First-principles data

Formula, System, Functional, Remark, "Adsorption energy for molecular (undissociated) adsorption, negative if favorable [eV]"
amorphous SiO2 with 4.1 OH per nm², "dimethylbis(methylcyclopentadienyl)hafnium adsorbed on a full inhibitor layer of acetic acid (bound by AcOH + OH* → C2H3O2* + H2O; 3.4 per nm²), 1.45 nm² cell", rev-vdW-DF2//r2SCAN+rVV10, not checked against measurements; one patch of a glass that a learned potential made; the slab has a lower form, -0.79